DFT (r2SCAN) predicts that YBi7Au4O18 [P1] has a bulk modulus of 62 GPa.

r²SCAN+U predicts that Ti$_{3}$O$_{5}$ [C2/m] has a bulk modulus of 167 GPa.

r²SCAN+rVV10 predicts that Sn$_{11}$As$_{4}$ [F-43m] has a bulk modulus of 40 GPa.

DFT (r2SCAN) gives Li$_{3}$La$_{2}$BiTe$_{2}$O$_{12}$ [I4$_{1}$22] a bulk modulus of 114 GPa.

DFT (LDA) predicts that CaDy3Ni6P6O2 [P4mm] has a bulk modulus of 138 GPa.

DFT (r2SCAN) gives Ti$_{4}$In$_{2}$B$_{2}$C [R-3m] a bulk modulus of 148 GPa.

r²SCAN+rVV10 predicts that BaCuPH [P4/nmm] has a bulk modulus of 59 GPa.

r²SCAN+rVV10 gives MgAl$_{2}$SiP$_{4}$ [I-4] a bulk modulus of 87 GPa.

r²SCAN+rVV10 predicts that InSe$_{2}$ [C2/m] has a bulk modulus of 34 GPa.

r²SCAN+rVV10 gives Ag$_{3}$Au$_{3}$Ge$_{10}$P$_{12}$ [C2] a bulk modulus of 82 GPa.

DFT (r2SCAN) gives LaZrN2 [Fd-3m] a bulk modulus of 190 GPa.

r²SCAN+rVV10 gives Ta$_{2}$PtSe$_{2}$ [I4/mmm] a bulk modulus of 77 GPa.

r²SCAN+U gives MgCr2O(PO4)2 [Pnma] a bulk modulus of 93 GPa.

r²SCAN+U predicts that Cu4ZnTa2SbO12 [P1] has a bulk modulus of 169 GPa.

r²SCAN+rVV10 gives SrLi$_2$SiTe$_4$ [Pnma, orthorhombic] a bulk modulus of 22 GPa.

r²SCAN+rVV10 predicts that BaGe$_{2}$Se$_{5}$ [Fd-3m] has a bulk modulus of 29 GPa.